{"compound": "Pt(111)/monoclinic HfO2(010)/Pt(111) stack", "system": "Hf atom (bonded to 5 O at 1.99 to 2.22 Å, 1 H at 2.31 Å and 1 Pt at 3.00 Å; bonded to the added H; 3.0 Å into the monoclinic HfO2(010) from the electrode's outer plane) at H on O's site (1.7 Å into the monoclinic HfO2(010) from the electrode's outer plane) in a stack", "method": "LAK ΔSCF on r2SCAN geometries", "remark": "atoms' shifts narrowly missed their lab check; one small model of the interface; the shift's zero is unsure by a few tenths of an eV; the frozen core made Hf's shifts 21% too large in test molecules", "core-level Hf 4f binding-energy shift (relative to the mean line 3 to 5.5 Å from the metal in the monoclinic HfO2(010) without the defect) [eV]": -0.12}